ZrSiO4 (P2/c), on the lattice of ZrTiO4 | PBEsol | calculated smallest direct gap 3.537 eV
Sn2CuAu (P-3m1), -3.6% uniaxial strain along [0001] | PET-OMAD-S (machine-learned potential) | energy relative to the unstrained cell 10.13 meV/atom | uniaxial stress, positive in tension -4.881 GPa
hexagonal Laves phase Fe2Ti, +1% uniaxial strain along [11-20] | EAM (force field) | energy relative to the unstrained cell 0.948 meV/atom | uniaxial stress, positive in tension 2.184 GPa
NiCo3Si4 (R3), at 8 GPa | PBE | lattice constant a 6.205 Å | lattice constant c 7.637 Å | density 6.804 g/cm³ | mean distance to the nearest neighbour 2.303 Å | shortest distance from Ni to its first shell of neighbours 2.328 Å | longest distance from Ni to its first shell of neighbours 2.705 Å
Zr4NbN5 (Immm) | vdW-DF-cx | density of states within about 0.2 eV of the Fermi level 0.370 states/eV per atom
SiGe (Pm) | PBE | volume 22.1 Å³ per atom
Cu3PAs (Cmme) | PET-MAD-S 1.6 (machine-learned potential) | lowest optical phonon at the zone centre (negative if imaginary) 60.39 cm⁻¹
WNbSSe3 (P3m1) | optB86b-vdW | calculated band gap 0.00 eV
AlFeLa2O6 (Fm-3m) | RPBE | net moment 0.10 μB per atom
In2PAs (Pm) | BLYP (remark: doubtful: it includes the strain energy of another functional's geometry) | energy relative to the Pm order with 44% unlike pairs -0.672 meV/atom
Sn2S2SeTe (P3m1), P3m1 order with 30% unlike pairs | r2SCAN+rVV10 (remark: doubtful: it includes the strain energy of another functional's geometry) | energy of formation -0.37 eV per atom
MoWSTe3 (P3m1), +1.2% shear strain between [11-20] and [0001] | PBE0 | calculated band gap 1.47 eV